Calculated properties

ZnAl2Te4 (space group P-42m, no. 111); PET-OMAD-S (machine-learned potential); arithmetic mean of the Voigt and Reuss shear moduli: 20.51 GPa; E_Hill: 51.71 GPa; single-crystal elastic constant C11: 53.62 GPa; single-crystal elastic constant C12: 31.32 GPa; single-crystal elastic constant C13: 25.41 GPa; single-crystal elastic constant C33: 52.74 GPa
ZrSPo (space group Pnma, no. 62); PET-MAD-S 1.6+D3(BJ) (machine-learned potential); arithmetic mean of the Voigt and Reuss shear moduli: 13.87 GPa; E_Hill: 35.70 GPa; ν_H: 0.286
MgMn7S4Se4 (space group P3m1); PET-OMat-S (machine-learned potential) (remark: not the ground state); arithmetic mean of the Voigt and Reuss shear moduli: 16.90 GPa; E_Hill: 45.66 GPa; single-crystal elastic constant C11: 73.63 GPa; single-crystal elastic constant C12: 37.62 GPa; single-crystal elastic constant C13: 39.58 GPa; single-crystal elastic constant C33: 80.42 GPa
YGeTaO6 (space group P-31m, no. 162); SevenNet-l3i5 (machine-learned potential); arithmetic mean of the Voigt and Reuss shear moduli: 61.71 GPa; E_Hill: 160.8 GPa; Γ-point frequency of the computational cell's topmost phonon branch: 728.9 1/cm; total-energy difference E − E(ordered P-31c): 4.684 meV/atom; ν_H: 0.303; longitudinal wave velocity of the polycrystalline aggregate: 5.844 km s⁻¹
WMnFeZn (space group F-43m, no. 216); MACE-MPA-0 (machine-learned potential); arithmetic mean of the Voigt and Reuss shear moduli: 63.85 GPa; E_Hill: 173.0 GPa; single-crystal elastic constant C11: 238.9 GPa; single-crystal elastic constant C12: 179.2 GPa; single-crystal elastic constant C44: 105.6 GPa; ν_H: 0.355
Si5Ge6C (space group P3m1, no. 156); PET-OMAD-S (machine-learned potential); arithmetic mean of the Voigt and Reuss shear moduli: 46.51 GPa; E_Hill: 117.5 GPa; single-crystal elastic constant C11: 146.3 GPa; single-crystal elastic constant C12: 51.40 GPa; single-crystal elastic constant C13: 43.98 GPa; single-crystal elastic constant C33: 173.0 GPa
PtPdCd4 (space group P4/mmm, no. 123); PET-OMat-S (machine-learned potential); arithmetic mean of the Voigt and Reuss shear moduli: 9.49 GPa; E_Hill: 27.27 GPa; single-crystal elastic constant C11: 84.29 GPa; single-crystal elastic constant C12: 66.81 GPa; single-crystal elastic constant C13: 65.86 GPa; single-crystal elastic constant C33: 83.73 GPa
Zr2I5Br (space group Amm2, no. 38), lattice fixed to that of Zr2I5Cl; rVV10 (remark: doubtful: a control may not isolate what it is meant to, or may not be quite as described); arithmetic mean of the Voigt and Reuss shear moduli: 11.18 GPa; E_Hill: 27.74 GPa
Sc3ZrRu4 (space group C2/m); MACE-MPA-0 (machine-learned potential); arithmetic mean of the Voigt and Reuss shear moduli: 67.48 GPa; E_Hill: 175.9 GPa; ν_H: 0.304; longitudinal wave velocity of the polycrystalline aggregate: 5.554 km s⁻¹; v_t (polycrystal): 2.949 km s⁻¹; elastic Debye temperature θ_D: 382.6 K
Pu2Pd2In (space group P4/mbm, no. 127); PET-OMat-S (machine-learned potential) (remark: not the ground state); arithmetic mean of the Voigt and Reuss shear moduli: 24.16 GPa; E_Hill: 65.59 GPa; single-crystal elastic constant C11: 99.40 GPa; single-crystal elastic constant C12: 58.19 GPa; single-crystal elastic constant C13: 70.46 GPa; single-crystal elastic constant C33: 93.95 GPa
Bi2CF2 (space group P-3m1), on the lattice of Y2CF2; r²SCAN; arithmetic mean of the Voigt and Reuss shear moduli: 45.44 GPa; E_Hill: 125.9 GPa; single-crystal elastic constant C11: 220.7 GPa; single-crystal elastic constant C12: 164.2 GPa; single-crystal elastic constant C13: 153.4 GPa; single-crystal elastic constant C33: 269.2 GPa
LuSc5Se4Te4 (space group P-1); MACE-MPA-0 (machine-learned potential); arithmetic mean of the Voigt and Reuss shear moduli: 29.40 GPa; E_Hill: 71.13 GPa; ν_H: 0.210; longitudinal wave velocity of the polycrystalline aggregate: 3.827 km s⁻¹; v_t (polycrystal): 2.320 km s⁻¹; elastic Debye temperature θ_D: 255.6 K
WMo2Ru2 (space group I4mm, no. 107); PET-OMat-S (machine-learned potential); arithmetic mean of the Voigt and Reuss shear moduli: 66.53 GPa; E_Hill: 182.5 GPa; single-crystal elastic constant C11: 304.8 GPa; single-crystal elastic constant C12: 236.0 GPa; single-crystal elastic constant C13: 198.3 GPa; single-crystal elastic constant C33: 272.2 GPa
BaRhPO6 (space group P-31c, no. 163); MACE-MPA-0 (machine-learned potential); arithmetic mean of the Voigt and Reuss shear moduli: 40.36 GPa; E_Hill: 107.8 GPa; single-crystal elastic constant C11: 203.2 GPa; single-crystal elastic constant C12: 103.2 GPa; single-crystal elastic constant C13: 53.06 GPa; single-crystal elastic constant C33: 170.6 GPa
ScCr5 (space group C2/m, no. 12); MACE-MPA-0 (machine-learned potential); arithmetic mean of the Voigt and Reuss shear moduli: 60.73 GPa; E_Hill: 161.0 GPa; ν_H: 0.325; longitudinal wave velocity of the polycrystalline aggregate: 6.041 km s⁻¹; v_t (polycrystal): 3.074 km s⁻¹; elastic Debye temperature θ_D: 434.7 K
Zr2NiGa (space group P4/mmm); MACE-MPA-0 (machine-learned potential); arithmetic mean of the Voigt and Reuss shear moduli: 28.80 GPa; E_Hill: 79.37 GPa; single-crystal elastic constant C11: 134.2 GPa; single-crystal elastic constant C12: 87.65 GPa; single-crystal elastic constant C13: 98.64 GPa; single-crystal elastic constant C33: 143.0 GPa
Mo4V (space group I4/m, no. 87); PET-OMat-S (machine-learned potential); arithmetic mean of the Voigt and Reuss shear moduli: 99.49 GPa; E_Hill: 262.1 GPa; single-crystal elastic constant C11: 382.6 GPa; single-crystal elastic constant C12: 186.5 GPa; single-crystal elastic constant C13: 148.1 GPa; single-crystal elastic constant C33: 420.0 GPa
Cu6PbWS8 (space group F-43m, no. 216); PET-OMAD-S (machine-learned potential); arithmetic mean of the Voigt and Reuss shear moduli: 21.67 GPa; E_Hill: 58.05 GPa; single-crystal elastic constant C11: 80.50 GPa; single-crystal elastic constant C12: 50.09 GPa; single-crystal elastic constant C44: 27.49 GPa; ν_H: 0.339
YCr3Ni2 (space group P6/mmm); PET-OMat-S (machine-learned potential); arithmetic mean of the Voigt and Reuss shear moduli: 49.89 GPa; E_Hill: 128.9 GPa; single-crystal elastic constant C11: 144.4 GPa; single-crystal elastic constant C12: 74.07 GPa; single-crystal elastic constant C13: 69.80 GPa; single-crystal elastic constant C33: 228.7 GPa
NiPtAg12 (space group P-1, no. 2); EAM (force field); arithmetic mean of the Voigt and Reuss shear moduli: 35.42 GPa; E_Hill: 95.85 GPa; ν_H: 0.353; longitudinal wave velocity of the polycrystalline aggregate: 3.732 km s⁻¹; v_t (polycrystal): 1.778 km s⁻¹; elastic Debye temperature θ_D: 234.4 K
Li3CrH6 (space group C2/m, no. 12); PET-OMat-S (machine-learned potential); arithmetic mean of the Voigt and Reuss shear moduli: 23.45 GPa; E_Hill: 59.61 GPa; ν_H: 0.271; longitudinal wave velocity of the polycrystalline aggregate: 6.893 km s⁻¹; v_t (polycrystal): 3.865 km s⁻¹; elastic Debye temperature θ_D: 631.5 K
Sc2In2GaN5 (space group R-3m, no. 166); PET-OMat-S (machine-learned potential); arithmetic mean of the Voigt and Reuss shear moduli: 78.45 GPa; E_Hill: 205.3 GPa; single-crystal elastic constant C11: 332.4 GPa; single-crystal elastic constant C12: 125.0 GPa; single-crystal elastic constant C13: 85.97 GPa; single-crystal elastic constant C33: 350.1 GPa
Ge2C (space group C2221, no. 20); GFN1-xTB (tight binding); arithmetic mean of the Voigt and Reuss shear moduli: 73.32 GPa; E_Hill: 178.9 GPa; ν_H: 0.220; longitudinal wave velocity of the polycrystalline aggregate: 5.931 km s⁻¹; v_t (polycrystal): 3.552 km s⁻¹; elastic Debye temperature θ_D: 474.7 K
CsIn4I5 (space group R-3m, no. 166); PET-OMat-S (machine-learned potential); arithmetic mean of the Voigt and Reuss shear moduli: 5.09 GPa; E_Hill: 13.40 GPa; single-crystal elastic constant C11: 19.44 GPa; single-crystal elastic constant C12: 7.66 GPa; single-crystal elastic constant C13: 10.28 GPa; single-crystal elastic constant C33: 14.69 GPa
K2HfPoO6 (space group Fm-3m, no. 225); AM05; arithmetic mean of the Voigt and Reuss shear moduli: 97.45 GPa; E_Hill: 228.9 GPa; single-crystal elastic constant C11: 307.1 GPa; single-crystal elastic constant C12: 22.09 GPa; single-crystal elastic constant C44: 75.24 GPa; ν_H: 0.174
Ag7Cu (space group Fm-3m, no. 225); GFN1-xTB (tight binding); arithmetic mean of the Voigt and Reuss shear moduli: 22.91 GPa; E_Hill: 64.23 GPa; single-crystal elastic constant C11: 128.4 GPa; single-crystal elastic constant C12: 99.02 GPa; single-crystal elastic constant C44: 30.85 GPa; ν_H: 0.402
cubic CsCdCl3; GGA-PBEsol; arithmetic mean of the Voigt and Reuss shear moduli: 16.52 GPa; E_Hill: 43.04 GPa; single-crystal elastic constant C11: 65.39 GPa; single-crystal elastic constant C12: 21.83 GPa; single-crystal elastic constant C44: 13.71 GPa
In3As2Sb (space group P-3m1, no. 164); PET-OMat-S (machine-learned potential); arithmetic mean of the Voigt and Reuss shear moduli: 15.85 GPa; E_Hill: 43.15 GPa; single-crystal elastic constant C11: 74.54 GPa; single-crystal elastic constant C12: 37.59 GPa; single-crystal elastic constant C13: 41.87 GPa; single-crystal elastic constant C33: 74.80 GPa
Hf2AlO (space group P63/mmc, no. 194); MACE-MPA-0 (machine-learned potential); arithmetic mean of the Voigt and Reuss shear moduli: 59.93 GPa; E_Hill: 158.4 GPa; single-crystal elastic constant C11: 196.4 GPa; single-crystal elastic constant C12: 106.8 GPa; single-crystal elastic constant C13: 129.2 GPa; single-crystal elastic constant C33: 218.0 GPa
AlSF (space group P-1, no. 2); rev-vdW-DF2; arithmetic mean of the Voigt and Reuss shear moduli: 17.91 GPa; E_Hill: 44.96 GPa; ν_H: 0.255
Nb7Ge (space group Pm-3, no. 200); PET-OMat-S (machine-learned potential); arithmetic mean of the Voigt and Reuss shear moduli: 55.78 GPa; E_Hill: 150.2 GPa; single-crystal elastic constant C11: 265.3 GPa; single-crystal elastic constant C12: 111.6 GPa; single-crystal elastic constant C44: 44.91 GPa; ν_H: 0.346
NiPd3Te6 (space group R3m); MACE-MPA-0 (machine-learned potential); arithmetic mean of the Voigt and Reuss shear moduli: 11.53 GPa; E_Hill: 31.40 GPa; ν_H: 0.361; longitudinal wave velocity of the polycrystalline aggregate: 2.606 km s⁻¹; v_t (polycrystal): 1.214 km s⁻¹; elastic Debye temperature θ_D: 140.6 K